DFT (r2SCAN) run on hexagonal Ta5N6 in P6_3/mcm, F_i, lowest-energy site, F coordinated by 6 N and 2 Ta (remark: the real crystal is probably full of vacancies, unlike this ideal one) finished: F LVM energy (lowest of 3 modes, fixed host) = 37 meV, F vibrational energy ħω (middle of three modes, frozen host lattice) = 48 meV, ħω_max of the three F modes (fixed host) = 60 meV
DFT (r2SCAN) run on hexagonal IrAl3 in P6_3/mmc, Na3As-type phase, stretched in the [2-1-10] direction under uniaxial stress conditions (remark: past the first instability in r2SCAN) finished: ε_trans (⊥ load, ⊥ [0001]) at ε_axial = +5% = -2.5 %, ε_trans (⊥ load, ⊥ [0001]) at ε_axial = +7.5% = -3.2 %, ε_trans (⊥ load, ⊥ [0001]) at ε_axial = +10% = -3.8 %, ε_trans (⊥ load, ⊥ [0001]) at ε_axial = +12.5% = -4.2 %, ε_trans (⊥ load, ⊥ [0001]) at ε_axial = +15% = -4.7 %, ε_trans (⊥ load, ⊥ [0001]) at ε_axial = +17.5% = -5.0 %
ωB97M-V/SMD//B3LYP-D4 run on the second transition state in the aqueous cleavage of the Ge-Si bond of Ge(SiH3)3-SiH3 (a cluster model of SiGe) by water (helped by NH3), 3 further explicit waters, etchant at 1 mol/L, direct path with no adduct; at this point: H transfer finished: intrinsic atomic orbital partial charge on the central germanium atom = 0.30 e, IAO charge on the leaving Si = 0.02 e
r2SCAN-D4//ωB97X-D3(BJ) run on gas-phase dissociative electron attachment e⁻ + SiMe3(hfac) → SiMe2(hfac) + CH3⁻, hfac: hexafluoroacetylacetonato (remark: not checked against measurements) finished: reaction threshold energy from thermochemistry at 0 K = 1.32 eV